DFT results

Calculations on a surface Rh atom (bonded to 9 Rh, and to N of the adsorbate; 0.1 Å above the adsorbate-free surface's top heavy atom; one of 2 alike) beside the adsorbed product of the step NH2* → NH* + H* (earlier: NH2 is adsorbed alone) on bare (111)-oriented rhodium surface (surface coverage 1.01 nm⁻²) with r2SCAN ΔSCF on r2SCAN+rVV10 geometries (remark: the product may have lower forms) yield a Rh 3d5/2 binding energy (referenced to the Fermi level, calibrated to one measured line) of 307.18 eV, an E_B(Rh 3d5/2) − E_B(substrate Rh 3d5/2) of -0.04 eV, a Rh 3d5/2 XPS shift due to initial-state effects, measured from the substrate's own peak of -0.18 eV and a Rh 3d5/2 core-level shift from the substrate line (final-state part only) of 0.14 eV.